Simulation summary

Formula	Case	Method	Result
rutile germanium dioxide	uniaxially strained by -1.2% along [001]	rigid-ion Morse (force field)	energy relative to the unstrained cell 2.031 meV/atom; uniaxial stress, positive in tension -5.832 GPa
3R-CuScO2	at 6 GPa	DFT-PBEsol	change in volume -3.875 %